DFT results

Q: What does r2SCAN meta-GGA give for Sb migration in bulk fcc Rh (remark: this method missed its lab check)?
A: The substitutional Sb energy relative to the most stable Sb site there is 0.00 eV and the E(Sb_Rh + V_Rh pair) − E(most stable Sb state there) is 1.39 eV.